1. PdTeSe (P3m1): RPBE electronic DOS in a window of about ±0.4 eV centered on the Fermi energy 0.438 states/eV per atom
2. ordered Hf<sub>0.25</sub>Ti<sub>0.75</sub>Si<sub>2</sub> (C222), neutral point defect Hf<sub>Ti</sub> (site 1 of 2), 24-atom host supercell: r2SCAN electronic DOS in a window of about ±0.4 eV centered on the Fermi energy 0.302 states/eV per atom
3. Ga<sub>2</sub>In<sub>3</sub>Te<sub>3</sub>Se<sub>2</sub> (C2/m), point defect Br<sub>Se</sub>, doped with 16.7% bromine: PBE electronic DOS in a window of about ±0.4 eV centered on the Fermi energy 0.441 states/eV per atom
4. TiMo<sub>2</sub>HfO<sub>8</sub> (P2/m): SCAN electronic DOS in a window of about ±0.4 eV centered on the Fermi energy 0.284 states/eV per atom, spin polarisation of the electronic states near the Fermi level 98.42 %, maximum site-projected spin moment 1.697 Bohr magnetons
5. B27 TiSi, point defect Sn<sub>Si</sub>, substitution level 1/16: r2SCAN electronic DOS in a window of about ±0.4 eV centered on the Fermi energy 0.388 states/eV per atom
6. Cu<sub>3</sub>Ni<sub>4</sub>Co<sub>3</sub> (P3m1): r²SCAN+rVV10 electronic DOS in a window of about ±0.4 eV centered on the Fermi energy 0.785 states/eV per atom, spin polarisation of the electronic states near the Fermi level -59.90 %, maximum site-projected spin moment 2.004 Bohr magnetons
7. ZrZnP (P31m), S substituting for P (next to 3 Zn and 6 Zr), 1 in 9: PBE electronic DOS in a window of about ±0.4 eV centered on the Fermi energy 0.589 states/eV per atom
8. CuC<sub>2</sub>N<sub>2</sub>S<sub>2</sub>, nanosheet: r2SCAN electronic DOS in a window of about ±0.4 eV centered on the Fermi energy 0.232 states/eV per atom
9. FeTi (R-3m): rSCAN electronic DOS in a window of about ±0.4 eV centered on the Fermi energy 0.266 states/eV per atom
10. SnTaZrSe<sub>6</sub>, nanosheet: PBEsol electronic DOS in a window of about ±0.4 eV centered on the Fermi energy 0.294 states/eV per atom
11. D023 Al<sub>3</sub>Hf, point defect Zr<sub>Hf</sub>, doped with 25% zirconium: PBE electronic DOS in a window of about ±0.4 eV centered on the Fermi energy 0.300 states/eV per atom
12. GeSb<sub>2</sub>Se<sub>2</sub>Te<sub>2</sub> (R-3m), point defect P<sub>Se</sub>, substitution level 1/8: PBEsol electronic DOS in a window of about ±0.4 eV centered on the Fermi energy 0.329 states/eV per atom
13. Mo<sub>2</sub>W<sub>2</sub>TaC<sub>5</sub> (P3m1), vanadium at the W position (site 1 of 2), substitution level 1/8: PBEsol electronic DOS in a window of about ±0.4 eV centered on the Fermi energy 0.337 states/eV per atom
14. MoTaS<sub>4</sub>, nanosheet: LDA (VWN) electronic DOS in a window of about ±0.4 eV centered on the Fermi energy 0.433 states/eV per atom
15. W<sub>3</sub>GeSi<sub>5</sub> (Cm), point defect Al<sub>Si</sub> (site 1 of 5), substitution level 1/15: r2SCAN electronic DOS in a window of about ±0.4 eV centered on the Fermi energy 0.158 states/eV per atom
16. InAuO<sub>2</sub> (R-3m), neutral point defect v<sub>O</sub>, 28-atom host supercell: PBEsol electronic DOS in a window of about ±0.4 eV centered on the Fermi energy 0.025 states/eV per atom